Computed values

diffusion of the pair of substitutional B and a vacancy on Si sites along the coincidence interface of tetragonal MoSi2(110) with N-terminated TiN(111), 4:9 supercell match, relative rotation 0.1°, with the strain (0.9% and 0.6%) applied to TiN
functional: r2SCAN
remark: this method missed its lab check; an idealized interface
activation energy for migration along [-111]: 1.84 eV
in-plane migration barrier perpendicular to [-111]: 1.84 eV
migration barrier along the easiest direction, referenced to bulk: 1.22 eV
migration barrier in the easiest direction minus the bulk's, plus the segregation energy: -0.96 eV